Simulation summary

Co (cobalt) [P63/mmc], (0001) cleavage with Au replacing Co atoms at the fracture plane, Au areal density 4.78 nm⁻², i.e. 1 per 4 in-plane primitive cells, uncharged cell, interlayer spacing 1.98 Å at the cut; RPBE on rescaled PBEsol geometries (remark: the same calculation in PBEsol missed its lab check); segregation energy per Au atom from the bulk to the relaxed fracture surface (negative for an embrittler) -1.25 eV; relative change in relaxed W_sep vs. the pure crystal -24.1 %